Calculated properties

Q: What does PET-MAD-S 1.6 (machine-learned potential) give for SrLaPt2P2 in No. 164 (remark: without LO-TO splitting)?
A: The highest-frequency Γ mode without LO–TO splitting is 253 cm⁻¹.